First-principles data

With r²SCAN, we obtain for BaCaGe (space group P63/mmc, No. 194) a volume of 34 Å³/atom.